Calculated properties

| formula | case | functional | remark | result |
|---|---|---|---|---|
| the reaction Sc(N(CH3)2)* + H* → Sc* + HN(CH3)2* on Sc/Si-terminated ScSi(010) (axes c < a < b) | - | harmonic transition-state theory on rev-vdW-DF2 | this method missed its lab check on barriers; the saddle is only one stage's, and another may be higher; DFT didn't follow the whole path | base-10 logarithm of the per-site forward rate constant in s⁻¹ at 200 °C and unit coverages -4.9; base-10 logarithm of the per-site forward rate constant in s⁻¹ at 300 °C and unit coverages -1.8; base-10 logarithm of the per-site forward rate constant in s⁻¹ at 400 °C and unit coverages 0.4; common logarithm of the rate constant of the back reaction in s⁻¹ per site, at 300 °C and unit coverages 10.3 |
| the reaction CHCH(CH)O* → CHCHO* + CH* on Rh(100) | - | harmonic transition-state theory on r²SCAN+rVV10//rev-vdW-DF2 | the same calculation in rev-vdW-DF2 missed its lab check on barriers | log10 of the rate constant of the forward reaction in s⁻¹ at 200 °C 9.2; log10 of the rate constant of the forward reaction in s⁻¹ at 300 °C 10.0; log10 of the rate constant of the forward reaction in s⁻¹ at 400 °C 10.5; common logarithm of the rate constant of the back reaction in s⁻¹ per site, at 300 °C and unit coverages -6.1 |
| dissociation of adsorbed AlH$_2$I into AlH$_2$* and I* on Al-terminated ZrAl$_3$(110) (D0₂₃ structure) | - | harmonic transition-state theory on optB88-vdW//rev-vdW-DF2 | the same calculation in rev-vdW-DF2 missed its lab check on barriers | log10 of the rate constant of the forward reaction in s⁻¹ at 200 °C 11.3; log10 of the rate constant of the forward reaction in s⁻¹ at 300 °C 11.6; log10 of the rate constant of the forward reaction in s⁻¹ at 400 °C 11.8; common logarithm of the rate constant of the back reaction in s⁻¹ per site, at 300 °C and unit coverages 11.3; reactive sticking coefficient at 300 °C (log10) 0.0 |
| dissociation of adsorbed SiBr$_2$I$_2$ into adsorbed SiBrI$_2$ and Br on Mo/Si-terminated tetragonal MoSi$_2$(110) | - | harmonic transition-state theory on r²SCAN+rVV10//rev-vdW-DF2 | the same calculation in rev-vdW-DF2 missed its lab check on barriers; the barrier may be too low, as DFT didn't follow the whole path | log10 of the rate constant of the forward reaction in s⁻¹ at 200 °C 9.6; log10 of the rate constant of the forward reaction in s⁻¹ at 300 °C 10.1; log10 of the rate constant of the forward reaction in s⁻¹ at 400 °C 10.5; common logarithm of the rate constant of the back reaction in s⁻¹ per site, at 300 °C and unit coverages 2.5; reactive sticking coefficient at 300 °C (log10) 0.0 |
| reaction Mo(CH2CHCH2)Cp(CO)2* → Mo(CH2CHCH2)(CO)2* + (Cp)* on Mo(110) precovered with 1.1 (Cp) per nm² | in-plane cell area 1.75 nm² | harmonic transition-state theory on r²SCAN+rVV10//rev-vdW-DF2 | the same calculation in rev-vdW-DF2 missed its lab check on clean surfaces' barriers; it may split as it lands; the saddle has no imaginary mode on a rigid slab; a lower path may have been missed; DFT didn't follow the whole path; may be too fast, as any rise to the separated fragments isn't counted | log10 of the rate constant of the forward reaction in s⁻¹ at 200 °C -8.0; log10 of the rate constant of the forward reaction in s⁻¹ at 300 °C -4.4; log10 of the rate constant of the forward reaction in s⁻¹ at 400 °C -1.8 |
| CH$_3$CH(CH$_3$)OH* → CH$_3$CH(CH$_2$)OH* + H* on Ru(0001) precovered with 1.3 dmpd nm⁻² | 1.59 nm² cell, dmpd: 2,4-dimethylpentadienyl | harmonic transition-state theory on optB88-vdW//rev-vdW-DF2 | the same calculation in rev-vdW-DF2 missed its lab check on clean surfaces' barriers; may be too fast, as any rise to the separated fragments isn't counted | log10 of the rate constant of the forward reaction in s⁻¹ at 200 °C 4.9; log10 of the rate constant of the forward reaction in s⁻¹ at 300 °C 6.1; log10 of the rate constant of the forward reaction in s⁻¹ at 400 °C 7.0 |
| the reaction CH3NCH* → CH3N* + CH* on Al-terminated NiAl(100) | - | harmonic transition-state theory on RPBE//rev-vdW-DF2 | - | log10 of the rate constant of the forward reaction in s⁻¹ at 200 °C 2.4; log10 of the rate constant of the forward reaction in s⁻¹ at 300 °C 4.4; log10 of the rate constant of the forward reaction in s⁻¹ at 400 °C 5.9; common logarithm of the rate constant of the back reaction in s⁻¹ per site, at 300 °C and unit coverages 2.1 |
| the reaction SiClF3* → SiF3* + Cl* on Si-terminated tetragonal WSi2(112) precovered with 9.6 F per nm² | 1.24 nm² cell | harmonic transition-state theory on optB88-vdW//rev-vdW-DF2 | the same calculation in rev-vdW-DF2 missed its lab check on clean surfaces' barriers; the surface itself rearranges; the barrier may be too high, as the path starts above the reactants' lowest state; the layer rearranges into a higher form than its reference, and a lower one may exist; may include a further rebuilding of the surface | log10 of the rate constant of the forward reaction in s⁻¹ at 200 °C -11.2; log10 of the rate constant of the forward reaction in s⁻¹ at 300 °C -7.2; log10 of the rate constant of the forward reaction in s⁻¹ at 400 °C -4.4 |
| reaction Ni(iPr-dad)2* → Ni(CH3CH(CH3)NCHCHNC(CH3)CH3)(iPr-dad)* + H* on Ni(111) | iPr-dad: 1,4-diisopropyl-1,4-diazabutadiene | harmonic transition-state theory on rev-vdW-DF2 | this method missed its lab check on barriers; the barrier may be far too high, as the path may not begin at the reactant's lowest pose | log10 of the rate constant of the forward reaction in s⁻¹ at 200 °C 7.4; log10 of the rate constant of the forward reaction in s⁻¹ at 300 °C 8.5; log10 of the rate constant of the forward reaction in s⁻¹ at 400 °C 9.3; reactive sticking coefficient at 300 °C (log10) 0.0 |
| reaction Ti(CH3CH(CH3)O)2* → TiO(CH3CH(CH3)O)* + CH3CHCH3* on N/Ti-terminated TiN(100) | - | harmonic transition-state theory on r²SCAN+rVV10//rev-vdW-DF2 | the same calculation in rev-vdW-DF2 missed its lab check on barriers; the barrier may be too low, as DFT didn't follow the whole path | log10 of the rate constant of the forward reaction in s⁻¹ at 200 °C -0.5; log10 of the rate constant of the forward reaction in s⁻¹ at 300 °C 2.0; log10 of the rate constant of the forward reaction in s⁻¹ at 400 °C 3.7; common logarithm of the rate constant of the back reaction in s⁻¹ per site, at 300 °C and unit coverages -2.7 |
| the reaction IrF6* + B* → IrF5* + BF* on Ir(111) precovered with 21.3 B per nm² | 1.03 nm² cell | harmonic transition-state theory on optB88-vdW//rev-vdW-DF2 | the same calculation in rev-vdW-DF2 missed its lab check on clean surfaces' barriers; the surface itself rearranges; an adsorbed state may be short-lived; the search may have missed a lower arrangement of the layer; the barrier may be too low, as DFT didn't follow the whole path; only an estimate, as no saddle converged; may be too fast, as any rise to the separated fragments isn't counted | base-10 logarithm of the per-site forward rate constant in s⁻¹ at 200 °C and unit coverages 2.0; base-10 logarithm of the per-site forward rate constant in s⁻¹ at 300 °C and unit coverages 3.8; base-10 logarithm of the per-site forward rate constant in s⁻¹ at 400 °C and unit coverages 5.0 |
| the reaction CuCl* → Cu* + Cl* on Al-terminated θ-CuAl2(001) precovered with 19.2 H per nm² | 1.46 nm² cell | harmonic transition-state theory on optB88-vdW//rev-vdW-DF2 | the same calculation in rev-vdW-DF2 missed its lab check on clean surfaces' barriers; the barrier may be too high, as the path starts above the reactants' lowest state; the saddle has no imaginary mode on a rigid slab; the surface itself rearranges; the layer rearranges into a higher form than its reference, and a lower one may exist; the saddle is mainly another motion than the bond's breaking | log10 of the rate constant of the forward reaction in s⁻¹ at 200 °C 5.6; log10 of the rate constant of the forward reaction in s⁻¹ at 300 °C 6.7; log10 of the rate constant of the forward reaction in s⁻¹ at 400 °C 7.6; base-10 logarithm of the reaction probability per incident gas molecule at 300 °C, if not blocked by the layer 0.0 |
| breakup of surface-bound SiCH₃ into surface-bound CH₃ and Si fragments on (0001)-oriented, Si/Ti-terminated Ti₅Si₃ | - | harmonic transition-state theory on RPBE//rev-vdW-DF2 | the program warned about an electronic state; the barrier may be too low, as DFT didn't follow the whole path | log10 of the rate constant of the forward reaction in s⁻¹ at 200 °C 2.4; log10 of the rate constant of the forward reaction in s⁻¹ at 300 °C 4.3; log10 of the rate constant of the forward reaction in s⁻¹ at 400 °C 5.7; common logarithm of the rate constant of the back reaction in s⁻¹ per site, at 300 °C and unit coverages 1.8 |
| elementary step SiH$_3$CH$_3$* → SiH$_2$CH$_3$* + H* on CoSi$_2$(111) (Si termination) with N,N'-diisopropylacetamidinate pre-adsorbed at 1.3 per nm² | 1.49 nm² cell, iPr-amd: N,N'-diisopropylacetamidinate | harmonic transition-state theory on RPBE//rev-vdW-DF2 | the reactant is unbound in this method, so this means little | log10 of the rate constant of the forward reaction in s⁻¹ at 200 °C -6.2; log10 of the rate constant of the forward reaction in s⁻¹ at 300 °C -3.2; log10 of the rate constant of the forward reaction in s⁻¹ at 400 °C -1.1 |
| the reaction Ru(C2H4)Cl3* → RuCl3* + C2H4* on Al/Ru-terminated RuAl(110) | - | harmonic transition-state theory on RPBE//rev-vdW-DF2 | - | log10 of the rate constant of the forward reaction in s⁻¹ at 200 °C 11.6; log10 of the rate constant of the forward reaction in s⁻¹ at 300 °C 11.9; log10 of the rate constant of the forward reaction in s⁻¹ at 400 °C 12.1; common logarithm of the rate constant of the back reaction in s⁻¹ per site, at 300 °C and unit coverages 12.6 |
| CNH$_2$* → NH$_2$* + C* on Al-terminated Ni$_2$Al$_3$(10$\bar{1}$1) | - | harmonic transition-state theory on r²SCAN+rVV10//rev-vdW-DF2 | the same calculation in rev-vdW-DF2 missed its lab check on barriers | log10 of the rate constant of the forward reaction in s⁻¹ at 200 °C 6.8; log10 of the rate constant of the forward reaction in s⁻¹ at 300 °C 8.0; log10 of the rate constant of the forward reaction in s⁻¹ at 400 °C 8.8; common logarithm of the rate constant of the back reaction in s⁻¹ per site, at 300 °C and unit coverages -7.3 |
| reaction SiH$_3$CH$_3$* → CH$_3$* + SiH$_3$* on Ru/Si-terminated CsCl-type RuSi(110) precovered with 14.4 Si per nm² | in-plane cell area 0.97 nm² | harmonic transition-state theory on r²SCAN+rVV10//rev-vdW-DF2 | the same calculation in rev-vdW-DF2 missed its lab check on clean surfaces' barriers | log10 of the rate constant of the forward reaction in s⁻¹ at 200 °C -10.7; log10 of the rate constant of the forward reaction in s⁻¹ at 300 °C -6.8; log10 of the rate constant of the forward reaction in s⁻¹ at 400 °C -4.1; reactive sticking coefficient at 300 °C (log10) -19.2 |
| reaction HfHCp(NH)Cl* → HfHCpCl* + NH* on Hf/N-terminated HfN(100) | - | harmonic transition-state theory on optB88-vdW//rev-vdW-DF2 | the same calculation in rev-vdW-DF2 missed its lab check on barriers | log10 of the rate constant of the forward reaction in s⁻¹ at 200 °C -4.9; log10 of the rate constant of the forward reaction in s⁻¹ at 300 °C -1.8; log10 of the rate constant of the forward reaction in s⁻¹ at 400 °C 0.4; common logarithm of the rate constant of the back reaction in s⁻¹ per site, at 300 °C and unit coverages 9.8 |
| reaction Ti(N(CH3)2)3(Cp)* → Ti(N(CH3)2)2(Cp)* + N(CH3)2* on Si-terminated C54-TiSi2(111) precovered with 13.2 H per nm² | in-plane cell area 1.82 nm² | harmonic transition-state theory on r²SCAN+rVV10//rev-vdW-DF2 | the same calculation in rev-vdW-DF2 missed its lab check on clean surfaces' barriers; the surface itself rearranges; the layer rearranges into a lower form than its reference; counts from the reactant's rearranged layer; the top may be too high, as its layer is in a higher form than the reactant's; the search may have missed a lower arrangement of the layer; may include a further rebuilding of the surface; may be too fast, as any rise to the separated fragments isn't counted | log10 of the rate constant of the forward reaction in s⁻¹ at 200 °C 1.2; log10 of the rate constant of the forward reaction in s⁻¹ at 300 °C 3.0; log10 of the rate constant of the forward reaction in s⁻¹ at 400 °C 4.2 |
| reaction Cu(hfac)* → Cu* + hfac* on Al/Cu-terminated η2-CuAl(001) (axes b < c < a) | hfac: hexafluoroacetylacetonate | harmonic transition-state theory on optB88-vdW//rev-vdW-DF2 | the same calculation in rev-vdW-DF2 missed its lab check on barriers | log10 of the rate constant of the forward reaction in s⁻¹ at 200 °C 4.7; log10 of the rate constant of the forward reaction in s⁻¹ at 300 °C 6.1; log10 of the rate constant of the forward reaction in s⁻¹ at 400 °C 7.1; common logarithm of the rate constant of the back reaction in s⁻¹ per site, at 300 °C and unit coverages 6.3 |
| the reaction Hf(CH3)Cp2* → HfCp2* + CH3* on Si-terminated HfSi(210) (axes b < c < a) | - | harmonic transition-state theory on optB88-vdW//rev-vdW-DF2 | the same calculation in rev-vdW-DF2 missed its lab check on barriers | log10 of the rate constant of the forward reaction in s⁻¹ at 200 °C 3.6; log10 of the rate constant of the forward reaction in s⁻¹ at 300 °C 5.3; log10 of the rate constant of the forward reaction in s⁻¹ at 400 °C 6.5; common logarithm of the rate constant of the back reaction in s⁻¹ per site, at 300 °C and unit coverages 13.0 |
| the reaction Co(CH2CHCH2)(CO)3* → Co(CH2CHCH)(CO)3* + H* on Co/Si-terminated CoSi(100) precovered with 6.4 Cl per nm² | 1.56 nm² cell | harmonic transition-state theory on RPBE//rev-vdW-DF2 | the surface itself rearranges; the layer rearranges into a higher form than its reference, and a lower one may exist; the barrier may be too high, as the path starts above the reactants' lowest state; may be too fast, as any rise to the separated fragments isn't counted; the reactant is unbound in this method, so this means little | log10 of the rate constant of the forward reaction in s⁻¹ at 200 °C 12.0; log10 of the rate constant of the forward reaction in s⁻¹ at 300 °C 12.5; log10 of the rate constant of the forward reaction in s⁻¹ at 400 °C 12.9 |
| reaction Ni(CH$_2$CHCH$_2$)$_2$* → Ni(CH$_2$CHCH$_2$)(CH$_2$CHCH)* + H* on Ni-terminated δ-Ni$_2$Si(100) (axes b < a < c) precovered with 6.7 CH$_3$ per nm² | in-plane cell area 1.05 nm² | harmonic transition-state theory on rev-vdW-DF2 | this method missed its lab check on clean surfaces' barriers; the surface itself rearranges; the layer rearranges into a higher form than its reference, and a lower one may exist; getting through the layer probably has a higher barrier; may be too fast, as any rise to the separated fragments isn't counted | log10 of the rate constant of the forward reaction in s⁻¹ at 200 °C 3.6; log10 of the rate constant of the forward reaction in s⁻¹ at 300 °C 5.0; log10 of the rate constant of the forward reaction in s⁻¹ at 400 °C 6.0; base-10 logarithm of the reaction probability per incident gas molecule at 300 °C, if not blocked by the layer -7.7 |